We ran r2SCAN+U, with HSE06's ε∞ on GdTiSbO6 (space group P312) and found that its maximum phonon frequency ω_max at Γ (with NAC) is 738 1/cm and its greatest of the three principal refractive indices is 2.07. We ran r2SCAN+U, with HSE06's ε∞ on FeTe6O13 (space group R-3) and found that its maximum phonon frequency ω_max at Γ (with NAC) is 786 1/cm. We ran r2SCAN+U, with HSE06's ε∞ on La3FeO6 (space group Cmc2_1) and found that its maximum phonon frequency ω_max at Γ (with NAC) is 644 1/cm. We ran r2SCAN+U, with HSE06's ε∞ on Cu3MgV4O14 (space group P1) and found that its maximum phonon frequency ω_max at Γ (with NAC) is 1028 1/cm and its zero-frequency birefringence is 0.494. We ran r2SCAN+U, with HSE06's ε∞ on MoO(PO4) (space group Cc) and found that its maximum phonon frequency ω_max at Γ (with NAC) is 1185 1/cm. We ran r2SCAN+U, with HSE06's ε∞ on LaBi4Fe5O15 (space group P1) and found that its maximum phonon frequency ω_max at Γ (with NAC) is 670 1/cm. When Gd2Zr2O7 pyrochlore is calculated with r2SCAN, with HSE06's ε∞, the maximum phonon frequency ω_max at Γ (with NAC) is 769 1/cm and the wavenumber span over which the real part of the dielectric function ε1 is negative, within 770 to 1250 cm⁻¹ is 0 1/cm. We ran r2SCAN+U, with HSE06's ε∞ on LiMnVO4 (space group Cmcm) and found that its maximum phonon frequency ω_max at Γ (with NAC) is 936 1/cm. When Gd2Mo2O7 (space group I41/a) is calculated with r2SCAN+U, with HSE06's ε∞, the maximum phonon frequency ω_max at Γ (with NAC) is 725 1/cm and the greatest of the three principal refractive indices is 2.45. When Li7W5O16 (space group P1) is calculated with r2SCAN+U, with HSE06's ε∞, the maximum phonon frequency ω_max at Γ (with NAC) is 924 1/cm and the greatest of the three principal refractive indices is 2.30. When MgMn2SnO6 (space group R3) is calculated with r2SCAN, with HSE06's ε∞, the maximum phonon frequency ω_max at Γ (with NAC) is 637 1/cm and the zero-frequency birefringence is 0.135. When spinel CoCr2O4 (space group Fd-3m) is calculated with r2SCAN+U, with HSE06's ε∞, the maximum phonon frequency ω_max at Γ (with NAC) is 712 1/cm and the wavenumber span over which the real part of the dielectric function ε1 is negative, within 770 to 1250 cm⁻¹ is 0 1/cm. When Mg2CoV2O8 (space group Cmce) is calculated with r2SCAN+U, with HSE06's ε∞, the maximum phonon frequency ω_max at Γ (with NAC) is 958 1/cm and the zero-frequency birefringence is 0.0143. We ran r2SCAN, with HSE06's ε∞ on Ag2MnSiS4 (space group I-4) and found that its maximum phonon frequency ω_max at Γ (with NAC) is 527 1/cm. When Zn2VO4 (space group Imma) is calculated with r2SCAN+U, with HSE06's ε∞, the maximum phonon frequency ω_max at Γ (with NAC) is 786 1/cm and the greatest of the three principal refractive indices is 2.25. We ran r2SCAN, with HSE06's ε∞ on ScCrTeO6 (space group P321) and found that its maximum phonon frequency ω_max at Γ (with NAC) is 787 1/cm and its zero-frequency birefringence is 0.15. When NbVO4 (space group C2/m) is calculated with r2SCAN+U, with HSE06's ε∞, the maximum phonon frequency ω_max at Γ (with NAC) is 964 1/cm and the greatest of the three principal refractive indices is 2.19. When CaCuGe2O6 (space group C2/c) is calculated with r2SCAN+U, with HSE06's ε∞, the maximum phonon frequency ω_max at Γ (with NAC) is 876 1/cm and the zero-frequency birefringence is 0.326. When Na6Ni3MnSb2O12 (space group P2) is calculated with r2SCAN+U, with HSE06's ε∞, the maximum phonon frequency ω_max at Γ (with NAC) is 644 1/cm. We ran r2SCAN+U, with HSE06's ε∞ on Mn4Ta2O9 (space group P-3c1) and found that its maximum phonon frequency ω_max at Γ (with NAC) is 781 1/cm and its zero-frequency birefringence is 0.235. We ran r2SCAN+U, with HSE06's ε∞ on BaNi4O8 (space group R-3m) and found that its maximum phonon frequency ω_max at Γ (with NAC) is 670 1/cm and its greatest of the three principal refractive indices is 2.67. When Gd2W3O12 (space group Pbcn) is calculated with r2SCAN, with HSE06's ε∞, the maximum phonon frequency ω_max at Γ (with NAC) is 1013 1/cm and the wavenumber span over which the real part of the dielectric function ε1 is negative, within 770 to 1250 cm⁻¹ is 106.6 1/cm. When K2CoV2O7 (space group P-42_1m) is calculated with r2SCAN+U, with HSE06's ε∞, the maximum phonon frequency ω_max at Γ (with NAC) is 987 1/cm. When MnUO4 (space group Imma) is calculated with r2SCAN+U, with HSE06's ε∞, the maximum phonon frequency ω_max at Γ (with NAC) is 775 1/cm and the zero-frequency birefringence is 1.31. When CaLaFeSbO6 (space group P1) is calculated with r2SCAN+U, with HSE06's ε∞, the maximum phonon frequency ω_max at Γ (with NAC) is 703 1/cm. We ran r2SCAN+U, with HSE06's ε∞ on Pb2V3O9 (space group Cc) and found that its maximum phonon frequency ω_max at Γ (with NAC) is 969 1/cm and its greatest of the three principal refractive indices is 2.24. We ran r2SCAN+U, with HSE06's ε∞ on LiMo2O4 (space group Imma) and found that its maximum phonon frequency ω_max at Γ (with NAC) is 635 1/cm and its greatest of the three principal refractive indices is 2.53. When Ca3Fe2Zr2SiO12 (space group I4_1/acd) is calculated with r2SCAN, with HSE06's ε∞, the maximum phonon frequency ω_max at Γ (with NAC) is 948 1/cm and the greatest of the three principal refractive indices is 1.94. When monoclinic FeAsO4 is calculated with r2SCAN+U, with HSE06's ε∞, the maximum phonon frequency ω_max at Γ (with NAC) is 989 1/cm and the reciprocal effective permittivity for polarons (1/ε∞ − 1/ε0) is 0.1651. When Ba2V3O9 (space group P2_1) is calculated with r2SCAN+U, with HSE06's ε∞, the maximum phonon frequency ω_max at Γ (with NAC) is 973 1/cm and the greatest of the three principal refractive indices is 1.94. We ran r2SCAN+U, with HSE06's ε∞ on Zn3ScMo2O8 (space group P-1) and found that its maximum phonon frequency ω_max at Γ (with NAC) is 688 1/cm and its greatest of the three principal refractive indices is 2.36. When Ca3Mo2O7 (space group Cmc21) is calculated with r2SCAN, with PBEsol+U's ε∞, the maximum phonon frequency ω_max at Γ (with NAC) is 753 1/cm.